Computed values

Sc4CN3 (Pm-3m); DFT-PBE; bulk modulus B0: 186 GPa
NiAl7 (P-6m2); EAM (force field) (remark: doubtful: it relaxed to a cell whose proportions differ from the given one's by over 8%); bulk modulus B0: 84 GPa
AlN (P-6m2); r2SCAN+rVV10; bulk modulus B0: 110 GPa [measured: AlN (wurtzite, P63mc): bulk modulus 208 GPa]
LiCuClBr (P3m1); PET-MAD-S 1.6 (machine-learned potential); bulk modulus B0: 38 GPa
HfZrSi2 (Pmn2_1); PET-OMAD-S (machine-learned potential); bulk modulus B0: 140 GPa
InSbSeTe2 (R3m); PET-MAD-S 1.6+D3(BJ) (machine-learned potential); bulk modulus B0: 34 GPa
InAl2As2Sb (P3m1); DFT-PBEsol; bulk modulus B0: 57 GPa
KNaY4Cu2S8 (Amm2); DFT-PBEsol; bulk modulus B0: 58 GPa
TlInV2O6 (R3); PET-OMat-S (machine-learned potential); bulk modulus B0: 9 GPa
Mg3ZnCd2O6 (Pm); MACE-MPA-0 (machine-learned potential); bulk modulus B0: 97 GPa
MoGeSi (C2/m); MACE-MPA-0 (machine-learned potential); bulk modulus B0: 189 GPa
ZnCdGa4O8 (F-43m); DFT (LDA); bulk modulus B0: 192 GPa
Sc2PBr3 (P4/mmm); DFT (LDA); bulk modulus B0: 67 GPa
Mg3SnSi2N6 (P31m); PET-OMat-S+D3(BJ) (machine-learned potential); bulk modulus B0: 146 GPa
Ga4AsP3 (P-43m); PET-OMAD-S (machine-learned potential); bulk modulus B0: 74 GPa
TiNiGe2 (Pmn2_1); DFT-PBE; bulk modulus B0: 108 GPa
A15 Nb3Au; DFT-PBEsol; bulk modulus B0: 206 GPa
Ge5STe4 (Cm); PET-OMat-S (machine-learned potential); bulk modulus B0: 29 GPa
HfTiNb4Mn2P4 (Pm); MACE-MPA-0 (machine-learned potential); bulk modulus B0: 167 GPa
Sc2BiO4Br (P4/mmm); DFT-PBE; bulk modulus B0: 93 GPa
Al5PAs3Sb (R3m); PET-MAD-S 1.6+D3(BJ) (machine-learned potential); bulk modulus B0: 68 GPa
CdZn2SSe2 (Cm); Stillinger-Weber (force field); bulk modulus B0: 70 GPa
NbVC (P3m1); PET-OMat-S (machine-learned potential); bulk modulus B0: 207 GPa
Co2AgCu4 (C2/m); EAM (force field); bulk modulus B0: 121 GPa
Mg3InPt4Zn4 (Pmm2); PET-MAD-S 1.6 (machine-learned potential); bulk modulus B0: 116 GPa
SnSiO4 (Pc); MACE-MPA-0+D3(BJ) (machine-learned potential); bulk modulus B0: 16 GPa
Ni3Al4 (R-3m); EAM (force field) (remark: doubtful: it relaxed to a cell whose proportions differ from the given one's by over 8%); bulk modulus B0: 75 GPa
Cd2Zn2SiGeS8 (C2/m); DFT-PBE; bulk modulus B0: 70 GPa
YScN2 (P4/mmm); SevenNet-l3i5 (machine-learned potential); bulk modulus B0: 176 GPa
In5GaSb6 (Cm); SevenNet-l3i5+D3(BJ) (machine-learned potential); bulk modulus B0: 40 GPa
BiSbSe3 (R3m); SevenNet-l3i5+D3(BJ) (machine-learned potential); bulk modulus B0: 39 GPa
CuAgAl2S2Se2 (P1); PET-OMAD-S+D3(BJ) (machine-learned potential); bulk modulus B0: 75 GPa